DFT results

c-In2O3, C-vacancy pair (C_{O}–Va_{O}); HSE06 (remark: C_O–v_O(+6) may not be converged; C_O(+6) may not be converged); binding energy (positive if they attract) (Fermi level at mid-gap): -1.66 eV